| Formula | Space group | System | Functional | Remark | Result |
|---|---|---|---|---|---|
| L12 Ni$_3$Ge | Pm-3m, cubic | substitutional Au on the Ni site, 8.33% Au substitution | DFT (PBEsol) | - | density of states within about 0.4 eV of the Fermi level 0.524 states/eV per atom |
| Ir$_2$Co$_4$Pt | C2, monoclinic | - | DFT (PBEsol) | doubtful: it relaxed to a cell whose proportions differ from the given one's by over 8% | volume 12.1 Å³ per atom |
| In$_3$Ga$_2$Sn$_2$ (100) surface | C2/m, monoclinic | film 5.1 angstroms in thickness | MS0 | - | density of states within about 0.2 eV of the Fermi level 0.522 states/eV per atom |
| Pb$_2$ZrNbO$_6$ | R3m, rhombohedral | substitutional Bi on the Pb site (site 1 of 2), substituted fraction x = 1/8 | HSE12s | doubtful: a missing or small moment may come from starting with too little spin, or none | density of states within about 0.4 eV of the Fermi level 0.129 states/eV per atom |
| ScNi2Ga | Fm-3m | (110) surface, 10.5 Å film | DFT (r2SCAN) | - | work function 3.88 eV |
| HgZn$_3$Se$_3$Te | Pm, monoclinic | - | PET-MAD-S 1.6 (machine-learned potential) | - | bulk modulus 52 GPa |
| BaSrLi$_2$Bi$_2$Te$_6$ | Pm, monoclinic | - | DFT (r2SCAN) | - | formation energy -1.07 eV per atom |
| Cd$_3$HgSe$_4$ | Pmc2$_1$, orthorhombic | neutral Hg interstitial, 32-atom cell, μ$_i$ = μ$_i$(pure element) | DFT (r2SCAN) | - | formation energy 1.46 eV |